Computed values

When BiSbTe₃ in R3m, #160 (temperature: 600 K) is calculated with r2SCAN+rVV10, the κ_lat (a axis) is 0.97 W/mK and the κph ∥ b is 0.97 W/mK.

We ran r2SCAN+rVV10 on Ca₈Bi₃Sb₃ in C2, #5 (temperature: 600 K) and found that its median mean free path of heat carriers is 10 nm, its median vg of heat-carrying phonons is 1.8 km s⁻¹ and its median heat-carrier lifetime is 4.5 ps.

We ran r²SCAN on chalcopyrite MgSnAs₂ in I4̄2d, #122 and found that its Mg rms vibrational amplitude per axis at 0 K is 6.1 pm, its Mg rms vibrational amplitude per axis at 300 K is 12.0 pm, its As rms vibrational amplitude per axis at 0 K is 4.4 pm, its As rms vibrational amplitude per axis at 300 K is 10.5 pm, its Sn rms vibrational amplitude per axis at 0 K is 3.9 pm and its Sn rms vibrational amplitude per axis at 300 K is 10.2 pm.

When K3Cu3As2 in R-3m is calculated with r²SCAN, the highest polar longitudinal optical phonon frequency is 298 cm-1.